{"formula": "Cu2GaAlO4", "sg": "P-3m1", "case": "+1.6% biaxial strain in the (0001) plane", "xc": "PBEsol", "remark": "doubtful", "mean in-plane normal stress in the tension-positive convention [GPa]": 4.446}
{"formula": "ordered NiGe0.5Si0.5", "sg": "P4/nmm, #129", "case": "+3% biaxial strain parallel to (001), zero out-of-plane strain", "xc": "PBEsol", "mean in-plane normal stress in the tension-positive convention [GPa]": 9.231}
{"formula": "RuIn3", "sg": "P42/mnm, #136", "case": "+3% biaxial strain parallel to (110), zero out-of-plane strain", "xc": "PBEsol", "mean in-plane normal stress in the tension-positive convention [GPa]": 5.662}
{"formula": "CrMn2Co", "sg": "Fm-3m", "case": "+0.8% biaxial strain in the (110) plane", "xc": "r2SCAN", "mean in-plane normal stress in the tension-positive convention [GPa]": -0.891}
{"formula": "C6H8N10O10", "sg": "P-1, #2", "case": "(001) in-plane biaxial strain of +0.5%", "xc": "r2SCAN+D3(BJ)", "mean in-plane normal stress in the tension-positive convention [GPa]": 0.131}
{"formula": "Sb2InSn", "sg": "P4/mmm, #123", "case": "(001) in-plane biaxial strain of -3%", "xc": "r2SCAN", "mean in-plane normal stress in the tension-positive convention [GPa]": -5.564}
{"formula": "In2AlN2As", "sg": "P3m1, #156", "case": "(0001) in-plane biaxial strain of -1%", "xc": "r2SCAN", "mean in-plane normal stress in the tension-positive convention [GPa]": -1.818}
{"formula": "Mg2In4AlZnSn4", "sg": "I222", "case": "-1.5% biaxial strain in the (010) plane, other dimensions held", "xc": "PBEsol", "mean in-plane normal stress in the tension-positive convention [GPa]": -1.827}
{"formula": "Ba2ZnAl", "sg": "Imm2, #44", "case": "(100) in-plane biaxial strain of -0.75%", "xc": "r2SCAN", "mean in-plane normal stress in the tension-positive convention [GPa]": -0.496}
{"formula": "CoRu2Sb", "sg": "Fm-3m", "case": "+2% biaxial strain in the (111) plane", "xc": "r2SCAN+rVV10", "mean in-plane normal stress in the tension-positive convention [GPa]": 7.809}
{"formula": "Fe2Co", "sg": "P-3m1", "case": "+1.2% biaxial strain in the (0001) plane", "xc": "r2SCAN", "mean in-plane normal stress in the tension-positive convention [GPa]": 4.810}
{"formula": "zirconia", "sg": "Pca21, #29", "case": "(010) in-plane biaxial strain of +3%", "xc": "r2SCAN", "mean in-plane normal stress in the tension-positive convention [GPa]": 9.032}